Within r²SCAN, CaMgNi3B in P6/mmm is found to have a real permittivity ε′ at 633 nm of -4.0 and an imaginary part of the relative permittivity at 633 nm of 18.